According to GGA-PBEsol, Al₄Co₅Ge [#123] (remark: the magnetic order is undecided) has a magnetic moment of 0.12 μB/atom. At the HSE level, NbInBa₂O₆ [#225] shows a magnetic moment of 0.00 μB/atom. At the r²SCAN level, CsCl-type AgY shows a magnetic moment of 0.00 μB/atom. According to HSEsol, TbTiO3F [C2/m] (remark: 4f moments left out) has a magnetic moment of 0.00 μB/atom. According to r²SCAN, Mn₂SrP₂ [#164] has a magnetic moment of 0.00 μB/atom. At the r²SCAN level, NbCoRu2 [Amm2] shows a magnetic moment of 0.00 μB/atom. At the r2SCAN+rVV10 level, Cd₃Mg₂TeS₄ [#8] shows a magnetic moment of 0.00 μB/atom. At the r²SCAN level, MgAg5Al2 [Fmm2] shows a magnetic moment of 0.00 μB/atom. According to r²SCAN, Sn₂Cu₄Tb₃Ge₂ [#71] (remark: 4f moments left out) has a magnetic moment of 0.00 μB/atom. According to r2SCAN+U+rVV10, CdCu₂O₄ [#88] has a magnetic moment of 0.00 μB/atom. At the r²SCAN level, ZrYSb [#139] (remark: the magnetic order is undecided) shows a magnetic moment of 0.11 μB/atom. According to HSE, Al₂BeTe₄ [#82] has a magnetic moment of 0.00 μB/atom. At the r²SCAN level, Zn2MoO4(SO3) [P21] shows a magnetic moment of 0.00 μB/atom. At the r2SCAN+rVV10 level, stibnite Sb₂S₃ shows a magnetic moment of 0.00 μB/atom. At the HSE level, ordered Hg₀.₅Cd₀.₅S [#33] shows a magnetic moment of 0.00 μB/atom. According to r²SCAN, Sr₃Na [#221] (remark: the magnetic order is undecided) has a magnetic moment of 0.08 μB/atom. At the r2SCAN+U level, Al₃CoO₆ [#146] shows a magnetic moment of 0.00 μB/atom. At the r²SCAN level, IrEuNaH₆ [#216] shows a magnetic moment of 0.78 μB/atom. At the r²SCAN level, Cu6Au5Si [Immm] shows a magnetic moment of 0.00 μB/atom. According to HSEsol, TlCl2 [I41/a] has a magnetic moment of 0.00 μB/atom. At the GGA-PBEsol level, kotulskite (PdTe) [#194] shows a magnetic moment of 0.00 μB/atom. According to PBE0, Al₂Sr₃O₆ [#148] has a magnetic moment of 0.00 μB/atom. At the r2SCAN+rVV10 level, Mg2Pd [Fd-3m] shows a magnetic moment of 0.00 μB/atom. At the HSE level, In₂CaP₂ [#194] shows a magnetic moment of 0.00 μB/atom. At the r2SCAN+rVV10 level, BiSn [#119] shows a magnetic moment of 0.00 μB/atom. According to r²SCAN, Sc2InS [R-3m] has a magnetic moment of 0.00 μB/atom. According to r²SCAN, SrCa3O4 [C2/m] has a magnetic moment of 0.00 μB/atom. At the r²SCAN level, SnNbTi₂ [#225] (remark: the magnetic order is undecided) shows a magnetic moment of 0.00 μB/atom. According to r²SCAN, Ta₃Nd₂Si₄ [#14] (remark: 4f moments left out) has a magnetic moment of 0.00 μB/atom. According to r²SCAN, Sc₂Se₂S [#12] has a magnetic moment of 0.00 μB/atom. At the r²SCAN level, Fe21Al2B6 [Fm-3m] shows a magnetic moment of 1.72 μB/atom. At the r²SCAN level, VAlB4 [P6/mmm] shows a magnetic moment of 0.00 μB/atom.